Calculated properties

r2SCAN on r2SCAN+rVV10 geometries run on hydroxyl-covered monoclinic HfO2(-111) with OH densities of 2.3 nm⁻² (terminal) and 2.3 nm⁻² (bridging), N atom (in C6H19N3OTa; bonded to 2 C and Ta; accepting an H bond from O; one of 2 alike) of the adsorbed product of the step O-Ta(NMe2)4* + H2O → O-Ta(NMe2)3(OH)* + HNMe2 (earlier: Ta(NMe2)5 binds at O-H and loses NMe2 as HNMe2), coverage 0.76 per nm² (remark: the product may have lower forms) finished: ground-state q_Bader(N) = -1.26 e, QTAIM charge of N in the presence of the core hole, including the hole's charge = -1.19 e, gain in QTAIM electron population of the adsorbate due to the core hole (exaggerates the charge transfer) = 0.24, initial-state N 1s CLS range over like atoms (max − min) = 0.23 eV
CCSD(T) with a fixed core hole on r2SCAN+rVV10 geometries run on gaseous (dimethylamino)silane (SiH3(NMe2)), Si atom (bonded to 3 H and N), isolated molecule finished: ΔBE(Si 2p3/2) vs. gas-phase SiH4 (reference Si bonded to 4 H) = -0.38 eV
DD-PBE0 on HSE06 geometries run on diamond-cubic Ge in Fd-3m, Al on Ge's site next to S on Ge's site, at the measured lattice, charge 0, spin 1/2, about C3v symmetry, nucleus: Ge with 4 Ge at 2.45 to 2.46 Å, 2.45 Å from the atom with the most spin, mean of 6 alike (remark: the cell is far too small for this state; sensitive to the k-mesh; the isotropic part lacks core polarization) finished: isotropic ⁷³Ge hyperfine constant = -6.72 MHz, b(⁷³Ge) (hyperfine tensor with A∥ = a + 2b) = -0.36 MHz
rev-vdW-DF2 run on the reaction Ni(dmap)2* → Ni(CH3N(CH3)CH2C(CH3)O)(dmap)* + H* on Al/Ni-terminated NiAl(110) precovered with 11.0 H per nm², 1.64 nm² cell, dmap: 1-dimethylamino-2-propoxide (remark: the saddle has no imaginary mode on a rigid slab) finished: length of the breaking C-H bond in the transition state = 2.23 Å, q_ads(TS), net Bader charge = -1.20 e, E_ZPE(TS) − E_ZPE(IS) = -0.14 eV
PBEsol ΔSCF on r2SCAN+rVV10 geometries run on dried amorphous SiO2, with strained, exposed Si and 1.4 free OH per nm², surface Si atom (bonded to 4 O, and to N of the adsorbate; 1.4 Å below the adsorbate-free surface's top heavy atom) beside intact adsorbed SiH2(NHtBu)2, coverage 0.69 per nm² (remark: its lab check passed, but had no case like this; one small patch, and a learned potential made the glass; the surface is metastable, as it has a lower form) finished: Si 2p3/2 BE (vs. E_vac of the adsorbate-free surface, one-point calibration to experiment) = 108.93 eV, Si 2p3/2 BE shift from the substrate signal = 0.35 eV
ωB97M-V/SMD//B3LYP-D4 run on aqueous oxidation of the Si-Si bond of SiH(OSiH3)2-SiH3 (a cluster model of silicon's native oxide) by H2O2 with F⁻, 3 further explicit waters, etchant at 1 mol/L, its parts already together, multistep oxidation (remark: this method missed its lab check) finished: Gibbs free energy of activation ΔG‡ at 25 °C for the greatest climb from the reactants or any previously reached minimum = 73.4 kJ mol⁻¹, per-bond log10 TST rate (rate in s⁻¹) for 1 M preassociated etchant at T = 25 °C = -0.1
DD-PBE0 on HSE06 geometries run on w-aluminum nitride, Ga_Al–V_Al, charge -2, spin 1/2, about Cs symmetry, nucleus: Al with 4 N at 1.80 to 1.93 Å, 3.8 Å from the atom with the most spin, mean of 2 alike (remark: the isotropic part lacks core polarization) finished: a_iso(²⁷Al) = -1.52 MHz, ²⁷Al dipolar hyperfine coupling b (A_∥ = a_iso + 2b) = 0.32 MHz
DFT-PBEsol run on otherwise H-covered Si(001)-2×1, band of the Si-Si stretch of SiH3 bonded to Si (mixed with the motion of the slab's own bonds; one mode per cell) at the reacting site after the step SiH3Cl(g) → SiH3* + Cl* (at the two atoms of one dimer (bare Si and bare Si)), 2.4 nm² cell (remark: the product may have lower forms) finished: avg. bond length (stretching bonds) = 2.338 Å
HISS run on β-gallium(III) oxide, N_O–V_O, on the O site with 4 Ga neighbours at a mean 2.01 Å and the O site with 3 Ga neighbours at a mean 1.87 Å, net spin 0 μB at charge +3 and 1 μB at charge +2 (remark: a lower electronic state was found; the pair isn't bound at some charges; the host also self-traps holes; from an extrapolated curve; such barriers missed their lab check, and real ones can be far lower) finished: Marcus activation energy for hole capture by the defect in charge state +2 = 0.31 eV
transition-state theory on rev-vdW-DF2//r2SCAN+rVV10 run on fluorinated wurtzite ZnO(10-10) with 11.9 F/nm², ligand transfer F* + TaCl5 → Cl* + TaFCl4, which hands Cl to a top Zn atom (originally bonded to 4 F and 1 O), 1.34 nm² cell (remark: r2SCAN+rVV10 missed its lab check on barriers; a higher saddle may lie on the way; a lower path may exist; the products lie above the transition state; the surface is metastable, as it has a lower form) finished: log10 of the rate coefficient in s⁻¹ for crossing the activation barrier from the adsorbed state, 150 °C = 10.4, log10 of the rate coefficient in s⁻¹ for crossing the activation barrier from the adsorbed state, 250 °C = 10.9, log10 of the rate coefficient in s⁻¹ for crossing the activation barrier from the adsorbed state, 350 °C = 11.2
LAK on r2SCAN geometries run on amorphous In-Ga-Zn oxide (In:Ga:Zn = 3:2:1), O atom (bonded to 2 In and 1 Ga at 1.85 to 2.17 Å), defect-free, quenched sample 6 (remark: such values missed their lab check; a learned potential made the glass) finished: oxygen-17 quadrupolar coupling C_Q = 4.64 MHz
r2SCAN+rVV10 run on GaN(10-10), with one NH2 on each top Ga and one H on each top N, band of the Si-N stretch of NH bonded to Ga and Si (mixed with the skeletal bend at Si bonded to three C and N; one mode per cell) at the reacting site after the step N-H* + SiMe3(NMe2) → N-SiMe3* + HNMe2, 1.0 nm² cell (remark: the product may have lower forms) finished: harmonic frequency = 898 cm-1